Computed values

r2SCAN+rVV10 predicts that one HCl molecule in amorphous GeS2 (at one cell's lowest site, centred 3.56 Å from the nearest atom of the undisturbed glass, closest contact H to S 2.33 Å) (remark: not checked against measurements; a learned potential made the glass; for the intact gas, which may also react with the glass) has a solution energy E_sol (gas-phase reference, negative = bound) of -0.43 eV and a zero-point correction to the dissolution energy of 0.03 eV.